First-principles data

a shorted capacitor of polar (Pca21) Hf0.5Zr0.5O2 (111) between Ir(111) electrodes (6 cation planes thick, ordered alloy, fcc Ir strained to fit the film, abrupt single-domain model, polarization counted from cubic fluorite, with 1 O removed for each outermost cation at its top interface, polarized away from the top interface) was studied in PBEsol on r2SCAN+rVV10 geometries (remark: not checked against measurements), where its change in electron barrier height at the top interface relative to the stoichiometric interface equals -0.45 eV.
Within rev-vdW-DF2, Ni(acac)2 adsorbed on Ni/Si-terminated NiSi(010) (axes b < a < c) (acac: acetylacetonate) is found to have a ΔE_ZPE upon adsorption of -0.08 eV, a net charge of the adsorbed species by Bader analysis of -2.54 e, a ΔΦ upon adsorption (1 adsorbate per 1.73 nm²) of -0.98 eV and a maximum harmonic vibrational wavenumber of the adsorbate of 3095 cm⁻¹.
Within RPBE//r2SCAN+rVV10, the etch step COF2(g) → COF (on 1 As) + F (on 1 In) (COF2 breaking its C-F bond) on bare In0.5Ga0.5As(110) (1.46 nm² cell) (remark: not checked against measurements; the alloy is an ordered stand-in; the path starts from an adduct; the saddle covers only a later part of the step) is found to have an Ea (from the adsorbed state) of 0.03 eV, an energy of the transition state with respect to the infinitely separated reactants of 0.25 eV and an overall energy barrier (largest rise from any state to a later one) of 0.25 eV.
Within PBEsol ΔSCF on r2SCAN+rVV10 geometries, a C atom (bonded to H, C and N; 1.2 Å above the adsorbate-free surface's top heavy atom) of intact adsorbed imidazole on hydroxylated anatase TiO₂(001) slab with 4.7 terminally bound OH per nm² of surface (coverage 0.78 per nm²) (remark: not checked against measurements; the real surface's full reconstruction is left out) is found to have a core-level C 1s binding-energy shift (relative to C bonded to H, C and N in gaseous imidazole, 1.37 and 1.37 Å from its heavy neighbours) of 0.21 eV.